## SrRu2S4O2 (space group C2, no. 5)
r²SCAN results
shortest Sr–neighbor distance in the first coordination shell: 2.486 angstrom
first-shell Sr bond distance (max.): 2.486 angstrom